Simulation summary

At the DEVSIM, from AMSET on HSE06's bands level, PbSn2O6 [Pbcn] shows a nFET on-current Ion of 914 μA/μm.